Calculated properties

Calculations on PaAgFrS$_3$ (Cmcm, No. 63) with r2SCAN+rVV10 yield a calculated band gap of 0.82 eV.
Calculations on Ba2AgSi3 (Fddd) with r²SCAN yield a mean Bader basin volume (Ba) of 27.9 Å³, a mean Bader basin volume (Ag) of 26.0 Å³ and a mean Bader basin volume (Si) of 26.0 Å³.